Computed values

PET-OMat-S (machine-learned potential) predicts that a 2D sheet of WSeTe (uniaxially strained by +6% along a shortest lattice vector) has an energy relative to the unstrained structure of 25.84 meV atom⁻¹ and a σ2D (uniaxial, tensile positive) of 3.609 N/m.
PBEsol predicts that NaCuSe (space group P4/nmm) (-1.2% uniaxial strain along [110]) has an energy relative to the unstrained structure of 0.441 meV atom⁻¹.